crystal & symmetry & system & method & remark & surface energy per unit area [J m-2] \\
\hline
TaNi$_6$Cu$_5$ (001) surface & P2/m & 18.4 Å thin film & r²SCAN & - & 1.84 \\
Mg3Ag3Zn2 & Immm & (100) surface, 6.7 Å film & r²SCAN & - & 1.03 \\
Ti$_5$In$_4$Al (101) surface & P4/mmm & 11.6 Å thin film & r²SCAN & - & 1.69 \\
SrAl (11$\bar{2}$0) surface & R$\bar{3}$m & 4.5 Å thin film & HSE03 & doubtful: it includes the strain energy of another functional's geometry & 0.67 \\
Cd$_2$ZnTe$_3$ (100) surface & C2 & 13.5 Å thin film & GGA-PBEsol & - & 0.29 \\
Ga$_5$PAs$_3$Sb (010) surface & Imm2 & 6.1 Å thin film & r2SCAN+D3(BJ) & doubtful: it includes the strain energy of another functional's geometry & 0.87 \\
Cu$_4$As (110) surface & I4/m & 8.2 Å thin film & LDA & doubtful: it includes the strain energy of another functional's geometry & 0.50 \\
YScIr (10$\bar{1}$0) surface & P$\bar{6}$2m & 18.3 Å thin film & r2SCAN+SOC & - & 1.22 \\
CrPd$_4$Au$_4$ (110) surface & I4/mmm & 11.9 Å thin film & HSEsol & not the ground state; doubtful: it includes the strain energy of another functional's geometry & 1.26 \\
TaW4 & I4/m & (100) surface, 10.7 Å film & r2SCAN+SOC & doubtful: it includes the strain energy of another functional's geometry & 3.89 \\
HfTi$_5$In$_6$ (001) surface & Immm & 12.6 Å thin film & HSE12 & doubtful: it includes the strain energy of another functional's geometry & 1.55 \\
MoSi2-type Ti$_2$Pd (101) surface & I4/mmm & 8.8 Å thin film & r²SCAN & - & 2.22 \\
Pd3Se & Cmcm & (110) surface, 4.5 Å film & r²SCAN & - & 1.14 \\
Heusler ScPd$_2$In (110) surface & - & 6.9 Å thin film & GGA-PBEsol & - & 1.32 \\
Zr$_2$Rh$_2$Ag (100) surface & P4/mbm & 7.5 Å thin film & HSE & doubtful: it includes the strain energy of another functional's geometry & 1.92 \\
Zr6C3O2 & C2/m & (110) surface, 4.7 Å film & GGA-PBEsol & - & 2.58 \\
Bi3GaO6 & P21/c & (001) surface, 4.1 Å film & LDA & doubtful: it includes the strain energy of another functional's geometry & 1.45 \\
TaFeGe & Pnma & (010) surface, 3.8 Å film & r²SCAN & doubtful: it includes the strain energy of another functional's geometry & 1.80 \\
Ca2AuGa & P4/mmm & (110) surface, 7.6 Å film & PET-OMat-S (machine-learned potential) & - & 0.61 \\
palladium phosphide sulfide (PdPS) & P2$_1$3 & (001) surface plane, 5.8 Å thin film & LDA & doubtful: it includes the strain energy of another functional's geometry & 0.73 \\
TiRhSi & Pnma & (100) surface, 12.4 Å film & HSE & doubtful: it includes the strain energy of another functional's geometry & 2.58 \\
Ra2TeF2 & I4/mmm & (100) surface, 4.4 Å film & GGA-PBEsol & - & 0.43 \\
Rh$_3$GeBi$_2$ (100) surface & Cmc2$_1$ & 5.8 Å thin film & r2SCAN+SOC & doubtful: it includes the strain energy of another functional's geometry & 0.71 \\
UPb$_2$TeO$_8$ (001) surface & P2$_1$/c & 11.9 Å thin film & r²SCAN & - & 0.64 \\